the aqueous cleavage of the Si-Ge bond of SiH2F-GeH3 (a cluster model of SiGe) by HF2⁻ (3 further explicit waters, etchant at 1 mol/L, associative path) was studied in ωB97M-V/C-PCM//B3LYP-D4 (remark: this method missed its lab check), where its Gibbs energy change ΔG for forming the prereaction complex from the separated reactants at 25 °C equals 24.8 kJ/mol, its free energy of intermediate 1 (adduct) at 25 °C with respect to the separated reactants equals 6.3 kJ/mol, its relative free energy of TS2 at 25 °C (Si-Ge cleavage, separated reactants taken as zero) equals 43.3 kJ/mol, its G(INT2) − G(separated reactants) at 25 °C (bond broken, new group on the center) equals 34.8 kJ/mol, its Gibbs free energy change from the separate reactants to transition state 3 (forming the Si–F bond and transferring H) at 25 °C equals 38.7 kJ/mol and its G_rel of intermediate 3 (bond cleaved, new substituent on the central atom, 25 °C, zero at isolated reactants) equals 26.3 kJ/mol.
SiCl2F adsorbed on Ni/Si-terminated NiSi(010) (axes b < a < c) was studied in rev-vdW-DF2 (remark: this method missed its lab check), where its ΔE_form (ref. HF(g), SiH4(g), HCl(g), H2(g)) equals -3.82 eV.
Cu_Al at the Al3Sc(111)/α-quartz SiO2(0001) coincidence interface with O-terminated SiO2 (areal solute density 1/0.87 nm⁻², commensurate 3:4 surface cells, θ = 30°, ε(SiO2) = 1.7%, 1.7%) was studied in DFT (PBEsol) (remark: the same calculation in r2SCAN missed its lab check; an idealized interface, with no sites tried inside the SiO2; the partner has distorted; a lower structure may exist; the conductor would break within itself first; the fracture surfaces are metastable; the bare oxygen-rich face may have a lower form), where its Rice-Wang strengthening energy per solute atom (positive = strengthening, negative = embrittling), solute remaining on the Al3Sc surface equals 0.73 eV.
CH3O(a) → HCHO(a) + H(a) on the Ir(111) facet was studied in RPBE//rev-vdW-DF2 (remark: not checked against measurements), where its surface reaction energy ΔE, each adsorbate in its own cell equals -0.26 eV.
A Zn atom (bonded to 4 O; 3.80 Å from the defect) at an O vacancy (charge 0; the missing O was bonded to 4 Zn; nearest metals Zn at 1.7 Å, Zn at 1.9 Å, Zn at 1.9 Å, Zn at 3.0 Å and In at 3.4 Å) in amorphous In-Ga-Zn oxide (In:Ga:Zn = 1:1:4) was studied in HSE06 on r2SCAN geometries (remark: such values missed their lab check; a learned potential made the glass), where its ⁶⁷Zn quadrupolar coupling constant C_Q equals -23.1 MHz.
Within DFT (PBEsol), the fluorite-type CoSi2(111)/F (3.3 nm⁻²)/CoSi2(111) junction with both leads Si-terminated (from bottom to top, no twist between close-packed directions, aligned leads) (remark: the same calculation in r2SCAN missed its lab check; an idealized interface) is found to have a work of separation W_sep at the weakest plane of 2.28 J/m².
aniline adsorbed on β-Si3N4(0001) with 6.0 OH and 6.0 NH per nm² (molecularly adsorbed at 0.67 per nm²) was studied in r2SCAN+rVV10 (remark: the surface is metastable, as it has a lower form), where its slab deformation energy equals 0.15 eV, its deformation energy of the adsorbate equals 0.01 eV, its interaction energy between the deformed adsorbate and the deformed surface equals -0.94 eV and its adsorption energy contribution from nonlocal vdW correlation equals -0.33 eV.
Within r2SCAN-D4/SMD//B3LYP-D4, the aqueous cleavage of the P-O bond of PO(OH)2-OSi(OH)3 (a cluster model of phosphosilicate glass) by F⁻ (plus 3 explicit H2O, etchant conc. 1 M, proceeding associatively) (remark: this method missed its lab check) is found to have a Gibbs energy change ΔG for forming the prereaction complex from the separated reactants at 25 °C of -44.7 kJ/mol, a Gibbs free energy difference ΔG at 25 °C of transition state 1 (P-F formation accompanied by H transfer) with respect to the sum of the isolated reactants of 65.1 kJ/mol, a free energy ΔG of the reaction intermediate referenced to infinitely separated reactants (adduct, 25 °C) of 51.8 kJ/mol, a Gibbs energy of the P–O cleavage/H-transfer transition state TS2 at 25 °C relative to the reactants at infinite separation of 65.3 kJ/mol and a product-complex free energy at 25 °C, referenced to the free reactants of -46.7 kJ/mol.
a free-standing (110) film of 12 cation layers cut from rock salt (Fm-3m) ZnO (bare) was studied in r2SCAN+rVV10 (remark: not checked against measurements), where its specific surface energy (mean of both faces) equals 2.02 J/m², its E_rel (ref. bulk WZ, P63mc) equals 417.4 meV per cation, its energy of the crystal that it was cut from relative to the bulk wurtzite (P63mc) phase equals 148.0 meV per cation and its magnitude of the vacuum-level step across the film equals 0.00 eV.
an adlayer of CH on Ni(111) (0.85 nm² cell) was studied in rev-vdW-DF2, where its work function at an adsorbate density of 14.2 nm⁻² equals 3.61 eV, its average net Bader charge on each adsorbate at 14.2 nm^-2 equals -0.33 e, its work function at an adsorbate density of 15.3 nm⁻² equals 3.49 eV, its average net Bader charge on each adsorbate at 15.3 nm^-2 equals -0.32 e, its work function at an adsorbate density of 16.5 nm⁻² equals 3.31 eV and its average net Bader charge on each adsorbate at 16.5 nm^-2 equals -0.31 e.
free-standing monolayer 1H-MoS2 with a vacancy of one Mo and three of its S neighbours (cut from the upper face) (77-atom periodic supercell) was studied in r2SCAN+rVV10, where its highest filled level relative to the vacuum (upper face) equals -5.88 eV and its lowest empty level relative to the vacuum (upper face) equals -4.88 eV.
Within CCSD(T)//PBE0-D3(BJ), the gas-phase reaction SeF2 + H2O → SeF(OH) + HF (remark: not checked against measurements) is found to have a ΔrH(298 K) of -22.6 kJ/mol.
Within scalar-relativistic Hartree-Fock, the isolated neutral Ne–Ga diatomic system (for the lowest-energy unrestricted determinant found) (remark: unlike r2SCAN's) is found to have a Nα − Nβ at R = 0.15 Å of 3, a Nα − Nβ at R = 0.2 Å of 3 and a Nα − Nβ at R = 0.8 Å of 3.
the Al(110) surface carrying 2.2 adsorbed iodine atoms per nm², with no termination before adsorption (surface unit cell of 0.90 nm²) was studied in r2SCAN+rVV10, where its mean QTAIM (Bader) atomic charge in the starting surface, surface Al subsequently bonded to 1 added I equals -0.07 e, its mean Bader charge of surface Al bonded to 1 added I, after modification equals 0.26 e, its ⟨d(Al–Al)⟩ of the intact back bonds before modification for surface Al bonded to 1 of the added I atoms equals 2.789 Å and its mean interatomic distance along intact Al–Al back bonds in the modified surface, for surface Al binding 1 added I equals 2.804 Å.
Within ωB97M-V/SMD//B3LYP-D4, the third transition state in the aqueous cleavage of the Si-Si bond of SiHF2-SiH3 (a cluster model of silicon) by OH⁻ (3 further explicit waters, etchant at 1 mol/L, associative path; at this point: 2 H transfers) is found to have an intrinsic atomic orbital (IAO) charge on the Si center of 1.77 e and an IAO charge q(Si) of the leaving atom of -0.26 e.
the gas-phase reaction MoF3Cl2 → MoF2Cl2 + F was studied in PBE0-D3(BJ), where its R(Mo-F_LG) in the reactant, LG = leaving group equals 1.871 Å, its total bond order to the leaving ligand (Wiberg-Mayer analysis) equals 0.72, its k_rel (relaxed force constant) of the bond undergoing dissociation equals 403 N/m, its q_Bader(leaving ligand) in the reactant equals -0.61 e and its bond snapping energy (electronic, unrelaxed fragments) equals 407 kJ/mol.
Within r2SCAN meta-GGA, interstitial C in monoclinic HfO2 (P21/c) (charge +2) is found to have a Bader atomic charge at a single O site (distance to defect centre: 2.9 Å) of -1.35 e, a mean Bader charge on 2 Hf atoms at 2.9 Å from the defect centre of 2.64 e, a Bader atomic charge at a single O site (distance to defect centre: 3.1 Å) of -1.35 e, a mean Bader charge on 2 O atoms at 3.2 Å from the defect centre of -1.33 e, a Bader atomic charge at a single Hf site (distance to defect centre: 3.2 Å) of 2.65 e and a Bader atomic charge at a single Hf site (distance to defect centre: 3.3 Å) of 2.65 e.
the electron-attachment-induced fragmentation of vapor-phase C3F6 into CF3CFCF⁻ and neutral F (parent molecule: hexafluoropropene) was studied in B2GP-PLYP-D3(BJ)//ωB97X-D3(BJ) (remark: not checked against measurements), where its thermochemical threshold Eth(0 K) equals 2.62 eV.
the gas-phase reaction AlH3(NMe3) → AlH2(NMe3) + H was studied in PBE0-D3(BJ), where its R(Al-H_LG) in the reactant, LG = leaving group equals 1.605 Å, its total bond order to the leaving ligand (Wiberg-Mayer analysis) equals 0.91, its k_rel (relaxed force constant) of the bond undergoing dissociation equals 190 N/m, its q_Bader(leaving ligand) in the reactant equals -0.76 e and its bond snapping energy (electronic, unrelaxed fragments) equals 364 kJ/mol.
Within LAK on r2SCAN geometries, a Zn atom (neighbours O at 1.93, 2.01 and 2.02 Å; H at 1.65 Å; nearest metal Zn at 2.98 Å; 1.65 Å from the defect) at an O vacancy holding one H (charge +1; as H on metal; the missing O was bonded to 1 In and 2 Zn; nearest metals Zn at 1.8 Å, In at 2.2 Å, Zn at 2.3 Å, In at 2.8 Å and Ga at 3.1 Å) in amorphous InGaZnO4 quenched at 270 K/ps (remark: such values missed their lab check; a learned potential made the glass; includes a lasting rearrangement of the glass) is found to have a ⁶⁷Zn quadrupolar coupling constant C_Q of -13.7 MHz and a ηQ of 0.69.
Ga on As's site in zinc-blende GaAs (F-43m) (charge -1, spin 1/2, about C3v symmetry) was studied in DD-PBE0 on HSE06 geometries, where its total arsenic spin population equals 0.42 electrons and its total gallium spin population equals 0.58 electrons.
the gas-phase ion-pair formation e⁻ + Ta(NMe2)2 → Ta(NMe2)⁺ + NMe2⁻ + e⁻ was studied in r2SCAN-D4//ωB97X-D3(BJ) (remark: not checked against measurements; a ground state's spin is unsure), where its thermochemical threshold Eth(0 K) equals 9.66 eV.
Within rev-vdW-DF2, an overlayer of CH on Si-terminated HfSi(210) (b < c < a setting) (1.07 nm² surface supercell) (remark: not checked against measurements) is found to have an average formation energy per adsorbed species at 11.2 per square nanometre, relative to CH4 and H2 in the gas phase of 1.57 eV.
3C-SiC (F-43m) with In on 3.7% of the C sites (1.8×10²¹ cm⁻³) (periodic array of neutral dopants, at the undoped r2SCAN lattice, no spin-orbit coupling) was studied in LAK on r2SCAN geometries (remark: not checked against measurements), where its computed mean energy of the second-lowest minority-spin impurity band in the gap (above the valence band edge) equals 2.18 eV, its computed bottom of the second-lowest minority-spin impurity band in the gap (above the valence band edge) equals 1.90 eV, its computed top of the second-lowest minority-spin impurity band in the gap (above the valence band edge) equals 2.59 eV, its filling of the second-lowest minority-spin impurity band in the gap equals 70 %, its share on In of the second-lowest minority-spin impurity band in the gap equals 30 % and its projected weight on the indium dopant's neighbours of the second-lowest minority-spin impurity band in the band gap equals 26 %.
Si-terminated fluorite NiSi2(111) under a thin melt-quenched Si3N4 layer (51 overlayer atoms per nm² in a surface cell of 151 Å², substrate cut with the next (Ni) layer 0.78 Å below its top layer, 2 samples averaged) was studied in r2SCAN meta-GGA (remark: a learned potential made the layer), where its mean length of the Ni–N bonds joining the added atoms to the substrate equals 2.05 Å, its mean length of the Ni–Si bonds joining the added atoms to the substrate equals 2.52 Å, its mean length of the Si–N bonds joining the added atoms to the substrate equals 1.79 Å and its average Si-Si bond length between deposited atoms and substrate atoms equals 2.45 Å.
Within PBEsol on HSE06 geometries, Al_Si-C_i in Si (charge 0, spin 1/2, about C2v symmetry, nucleus: Al with 1 C at 1.88 Å and 2 Si at 2.35 Å, part of the defect, 1.88 Å from the atom with the most spin) (remark: the isotropic part lacks core polarization) is found to have a ²⁷Al Fermi contact coupling A_iso of -19.7 MHz and a b(²⁷Al) = (A∥ − A_iso)/2 of 0.67 MHz.
Within HSE06 on r2SCAN geometries, an In atom (bonded to 6 O at 2.12 to 2.31 Å) in amorphous In-Ga-Zn oxide (In:Ga:Zn = 2:1:3) (defect-free, quenched sample 2) (remark: such values missed their lab check, which had only other elements; a learned potential made the glass; the sign means little, as η is near 1) is found to have a C_Q (e²qQ/h) of ¹¹⁵In of 162 MHz.
The reaction SiH2Cl2(g) + Cl* → H* + SiHCl3(g) (exchange with a surface group; the two bonds swap partners) at a surface Ge atom on chlorine-covered germanium (110) surface (surface cell area 1.36 nm²) was studied in RPBE//r2SCAN+rVV10 (remark: not checked against measurements; includes the strain of a crowded layer), where its E_ads before reaction (negative = bound) equals 0.14 eV, its energy change on going from the separated reactants to the separated products equals -0.96 eV, its reaction energy ΔE, separated reactants → adsorbed products (before desorption) equals -0.80 eV and its desorption energy of the gaseous product equals -0.16 eV.
interfacial Sn in the Cu(111)/Al2O3(0001) coincidence interface (alpha polymorph of Al2O3, Al-terminated) (areal solute density 1/0.72 nm⁻², commensurate 13:4 surface cells, θ = 13.9°, ε(Al2O3) = -4.2%, -4.2%) was studied in DFT (PBEsol) (remark: the same calculation in r2SCAN missed its lab check; an idealized interface, with no sites tried inside the Al2O3; the cell's two interfaces act on each other across the thin layer; the fracture surfaces are metastable), where its Rice-Wang embrittlement energy per solute atom, signed negative for embrittlers and positive for cohesion enhancers, solute ending up on the Cu fracture surface equals -0.99 eV.
A free-standing 0.46 nm diameter [10-10] nanowire of TaN (P-6m2) (8 atoms per repeat, as Ta4N4) was studied in r2SCAN meta-GGA, where its N_broken/N_bulk for bonds no longer than 2.67 Å in the ideal cut equals 50 % and its undercoordinated atom fraction (as cut, before relaxation) equals 100 %.
Within ωB97M-V//r2SCAN+rVV10, the reaction O-H* + Hf(OtBu)4 → O-Hf(OtBu)3* + tBuOH (Hf(OtBu)4 = tetrakis(tert-butoxo)hafnium) at a full inhibitor layer of acetic acid (bound by AcOH + OH* → C2H3O2* + H2O; 3.4 per nm²), less one molecule per cell, on non-crystalline SiO2 with 4.1 surface OH groups per square nanometer (1.45 nm² surface unit cell) (remark: not checked against measurements; an unconfirmed saddle; one patch of a glass that a learned potential made; the slab has a lower form) is found to have an ETS − E(separated reactants) of -0.96 eV and a transition-state energy relative to the adsorbed state of 0.26 eV.
adsorbed CHCCHCHCCH on Mo(111) was studied in optB88-vdW//rev-vdW-DF2 (remark: the same calculation in rev-vdW-DF2 missed its lab check), where its surface binding energy of the adsorbate, Eb (negative if bound) equals -6.81 eV and its formation energy with CH4(g) and H2(g) as reference states equals 4.42 eV.